1. step CH3OH* → CH2OH* + H* on TMM-precovered Ru(10-15) (2.2 TMM/nm²), 1.35 nm² cell, tmm: trimethylenemethane: rev-vdW-DF2 (remark: the layer has a lower arrangement that the search missed; the barrier may be far too high, as the path may not begin at the reactant's lowest pose; counts from the reactant's rearranged layer; the top may be too high, as its layer is in a higher form than the reactant's; the search may have missed a lower arrangement of the layer) dTS(C-H), breaking bond 1.42 Å, transition-state imaginary-mode wavenumber with immobile slab atoms, sign dropped 850 cm^-1, transition-state net Bader charge of the adsorbate -0.15 e, ZPE correction to Ea,fwd -0.15 eV
2. reactant complex (RC) for the ligand-exchange reaction BBr(CH2CH3)2 + Zn(C2H5)2 → B(CH2CH3)3 + Zn(C2H5)Br in the gas phase, 2S+1 = 1: PBE0-D3(BJ)//ωB97X-D3(BJ) (remark: not checked against measurements) H − H(separated reactants) at 298 K -21.9 kJ/mol
3. SiH2Cl2 adsorbed on bare 4H-SiC(11-20), coverage 0.93 per nm², intact: r2SCAN+rVV10 (remark: at best metastable, as a reacted form is lower in r2SCAN+rVV10) shortest H(adsorbate)-Si(surface) bond length 1.83 Å, largest change in Si-H bond length on adsorption 0.041 Å, largest change in Si-Cl bond length on adsorption -0.010 Å
4. niobium trialuminide (NbAl3) (I4/mmm, tetragonal), vacancy-assisted Au migration, substitutional on the Al site, paired with V_Al: PBEsol on r2SCAN geometries (remark: not checked against measurements) solute–vacancy binding enthalpy at 0 K (positive when the pair is bound) -0.15 eV
5. product complex of the gas-phase silylation Cu(iPr-amd) + Si2Cl6 → Cu(SiCl3) + SiCl3N(C(CH3)(NCH(CH3)2))(CH(CH3)2), singlet; iPr-amd: N,N'-diisopropylacetamidinate: PBE0-D3(BJ)//ωB97X-D3(BJ) (remark: not checked against measurements) H − H(separated reactants) at 298 K -234.1 kJ/mol
6. GaSb (F-43m) with Ge on 3.12% of the Ga sites (5.5×10²⁰ cm⁻³), periodic array of neutral dopants, at the undoped r2SCAN+rVV10 lattice, no spin-orbit coupling: TASK on r2SCAN geometries (remark: not checked against measurements) energy of the L valley above the CBM (undoped) 0.225 eV, change with doping in the height of the L valley above the conduction band edge 0.012 eV, energy of the Δ valley (0.81 of the way from Γ to X) above the conduction band minimum in the undoped host 0.684 eV, change with doping in the height above the conduction band edge of the valley lying 0.81 of the way from Γ to X 0.044 eV
7. reconstructed m-HfO2(001) (initially bare) with 5.7 per nm² of O→2 Cl substitutions, recoil ejection of HfCl from the surface, HfCl pushed outward along the surface normal as a whole, 2 Hf-O and 3 Hf-Cl bonds to the substrate, Hf 2.26 Å under the highest atom, 1.06 nm² surface cell, 0 K: r2SCAN molecular dynamics (remark: not checked against measurements; may be off, as the trajectory didn't conserve energy well) estimated outward translational kinetic energy of emitted HfCl2O far from the surface, given a recoil of 10.42 eV 0.06 eV
8. amorphous InGaZnO_x (In/Ga/Zn molar ratio 5/1/3), O atom (bonded to 1 In and 3 Zn; 3.02 Å from the defect) at an O vacancy (charge +2; the missing O was bonded to 3 In and 1 Zn; nearest metals Zn at 2.1 Å, In at 2.5 Å, In at 2.6 Å, In at 2.8 Å and Zn at 3.1 Å): r2SCAN meta-GGA (remark: not checked against measurements; a learned potential made the glass; includes a lasting rearrangement of the glass; without the cell's charged background, about 0.2 eV higher per unit of positive charge; with the core hole its sign may differ) initial-state ΔBE(O 1s) vs. the O mean in the defect-free film 0.25 eV, ΔEB(O 1s, initial state) with respect to the same site in the defect-free cell 0.02 eV
9. YAG (YAG), Nb_Y: r2SCAN with HSE06 band edges (remark: such peaks were too low in GaN) free-to-bound emission peak (radiative electron capture, initial q = +2) 2.50 eV
10. bare Au(111), ordered monolayer of the thiol C11H22S (R-SH → RS* + ½ H2, R = undec-10-enyl), 3.92 molecules per nm², 2 per cell: r2SCAN+rVV10 on rev-vdW-DF2 geometries (remark: not checked against measurements; without the herringbone reconstruction) substrate work function before coating 5.30 eV
11. O vacancy near the a-Al2O3/ZnO(11-20) interface, at a depth of 2.1 Å in amorphous Al2O3 from interface 1, 3-fold coordinated by Al: HSE06 hybrid DFT (remark: one site in one model; one charge is only metastable; not converged with the cell's size; a charge may be bound only by the small cell; a lower structure may be missing; this method missed its lab check; includes rebonding) vertical CTL from q = +1 to q = +2 with respect to the ZnO VBM 1.54 eV, Franck-Condon shift in the final state of the +1 → +2 charge transition 2.97 eV, mass-weighted structural difference between the equilibrium geometries in charge states +2 and +1 18.0 amu^½ Å
12. Si0.5Ge0.5(100)-(2×1), with one H on each dimer atom, then modified (H replaced by Cl: 6.5 per nm²), recoil ejection of SiCl from the surface, kick along the outward normal to the group SiCl as a whole, which has 3 Si-Ge bonds to the surface and whose Si lies 2.03 Å below the highest atom, 1.22 nm² cell at 0 K, one trajectory after a recoil of 7.543 eV: r2SCAN molecular dynamics E_kin,⊥(SiCl) at t = 12.48 fs 6.42 eV, E_kin,⊥(SiCl) at t = 24.47 fs 4.48 eV, E_kin,⊥(SiCl) at t = 38.27 fs 2.91 eV, E_kin,⊥(SiCl) at t = 59.07 fs 2.02 eV, E_kin,⊥(SiCl) at t = 79.01 fs 1.62 eV, E_kin,⊥(SiCl) at t = 101.24 fs 1.29 eV
13. amorphous In-Ga-Zn oxide (In:Ga:Zn = 1:3:6), O atom (bonded to 1 Ga and 3 Zn; 2.75 Å from the defect) at interstitial H (charge +1; as a hydroxyl; nearest metals Zn at 2.4 Å, Zn at 2.4 Å, Zn at 2.5 Å, In at 2.8 Å and Ga at 2.8 Å): r2SCAN meta-GGA (remark: such values missed their lab check; a learned potential made the glass; includes a lasting rearrangement of the glass) ¹⁷O quadrupole coupling C_Q (eQV_zz/h) -1.93 MHz, quadrupole asymmetry parameter η 0.44
14. MnP-type RhSi(011) slab with one Sc-for-Si substitution 4.2 Å from its Si-terminated surface, axes chosen so that b < a < c: BEEF-vdW on rescaled rev-vdW-DF2 geometries (remark: the same calculation in rev-vdW-DF2 missed its lab check on pure metals) substitution energy E_sub (Sc on the Si site, elemental solid reference states) 0.93 eV
15. oxygen vacancy near the a-Al2O3/a-SiO2 interface, distance from interface 1 into the amorphous SiO2: 0.5 Å: TASK (remark: one site in one model; shallow levels aren't counted; a lower state of another sort isn't counted) energetically favored charge state with the Fermi level at the top of the valence band of amorphous Al2O3 2 e, most stable charge state when EF lies at the CBM of a-Al2O3 0.00 e
16. clean (10-10) facet of GaN, ordered monolayer of the sulfonic acid C8H18O3S (R-SO3H → RSO3* + H*, R = octyl, H* on a surface anion), molecules packed at 2.43 per nm², 2 to a cell: r2SCAN+rVV10 on rev-vdW-DF2 geometries (remark: this kind of calculation missed its lab check; such changes were mostly too negative) work function shift ΔΦ on coating (vacuum-level step, excluding band bending) -0.05 eV
17. cubic Y2O3 (Ia-3), vacancy of O next to a vacancy of Y, charge -2, spin 1/2, on the Y site with 6 O at a mean 2.28 Å, about C1 symmetry, nucleus: O with 4 Y at 2.28 to 2.30 Å, 4.58 Å from the atom with the most spin: DD-PBE0 on HSE06 geometries isotropic hyperfine parameter a for ¹⁷O -11.3 MHz, anisotropic part b of the ¹⁷O hyperfine interaction (A∥ = a_iso + 2b) -1.88 MHz, nuclear quadrupole coupling constant of ¹⁷O -1.05 MHz, site spin magnetisation (Voronoi-cell integration) 0.040 electrons
18. amorphous InGaZnO_x (In/Ga/Zn molar ratio 2/1/3), Zn atom (bonded to 4 O; 3.87 Å from the defect) at an O vacancy (charge 0; the missing O was bonded to 1 In, 1 Ga and 2 Zn; nearest metals Zn at 1.6 Å, Zn at 1.6 Å, In at 2.0 Å, Ga at 2.3 Å and Zn at 3.3 Å): LAK on r2SCAN geometries (remark: such values missed their lab check; a learned potential made the glass) electric quadrupole interaction constant C_Q(⁶⁷Zn) -29.1 MHz
19. adsorbed SiCl4 on NiSi(111) (mixed Ni/Si termination, CH2CHCH2 precoverage 1.7 nm⁻²), surface cell area 1.16 nm²: optB88-vdW//rev-vdW-DF2 (remark: the same calculation in rev-vdW-DF2 missed its lab check on clean surfaces) adsorbate binding energy (negative = attractive) -0.60 eV, change in adsorption energy relative to the clean surface (positive = weaker binding) -0.08 eV
20. magnesium- and silicon-codoped wurtzite AlN, with 16.7% and 16.7% of cation sites occupied, respectively, (0001)-oriented film at -3% epitaxial strain, biaxial, one Al32Mg8Si8N48 special quasirandom structure, uniform switching through the hexagonal layered (h-BN-type) phase: r2SCAN meta-GGA (remark: the same calculation in r2SCAN+rVV10 missed its lab check; real films switch at far lower fields) Ec,int from the path's maximum slope, forward direction 55.5 MV/cm, intrinsic coercive field from the maximum slope of the switching path, backward 56.9 MV/cm
21. bare Ir(111), ordered monolayer of the alkyne C20H38 (R-C≡CH → RCC* + ½ H2, R = octadecyl), 3.93 molecules per nm², 1 per cell: BEEF-vdW on rev-vdW-DF2 geometries (remark: not checked against measurements) substrate work function before coating 5.71 eV
22. single adatom of Sn on a one-layer-thick WSe2 sheet: r2SCAN+rVV10 distance to the closest Se atom at the transition state for the easiest surface hop 2.91 Å, zTS − z_top(clean) for the lowest-barrier hop 2.42 Å, Bader charge at the saddle point for the most favorable hop 0.35 e, Hirshfeld spin moment (absolute value) of the diffusing adatom at the top of the lowest hopping barrier 1.17 μ_B
23. clean, distorted cubic TaN(100) surface, C atom (bonded to 3 H and Pt; C-Pt 2.12 Å) of intact adsorbed Pt(MeCp)Me3, θ = 0.65 nm⁻²: RPBE ΔSCF on r2SCAN+rVV10 geometries (remark: not checked against measurements; the thin slab distorts; the surface is metastable, as it has a lower form; partly dissociated, with a bond stretched by over 18%; the slab is probably too thin, so it may be 0.4 eV off) C 1s XPS chemical shift vs. C bonded to 3 H and Pt in gas-phase (MeCp)PtMe3 (adsorbate-free surface work function added) -2.18 eV
24. free-standing (101) slab of polar orthorhombic (Pca21) Hf0.5Zr0.5O2 with 8 cation layers, clean slab, biaxial strain of -3%, polar axis along c, alternating Hf/Zr layers: r2SCAN+rVV10 (remark: not checked against measurements; it may have no barrier to the lower form; only metastable) vacuum level of the positively polarized surface relative to the negatively polarized surface -2.49 eV